With r2SCAN, we obtain for Fe2IrBe (space group P4_2/mmc) a calculated density of 11.12 g/cc, an E_hull (compound itself excluded from the hull) of 99 meV atom⁻¹, an E_coh of 5.28 eV atom⁻¹ and an electronic DOS g(EF) of 0.38 per eV per atom.
Calculations on LaPtSi (space group I41md) with r2SCAN+rVV10 yield a calculated density of 9.11 g/cc, an E_hull (compound itself excluded from the hull) of -57 meV atom⁻¹, an E_coh of 6.29 eV atom⁻¹ and an electronic DOS g(EF) of 0.62 per eV per atom.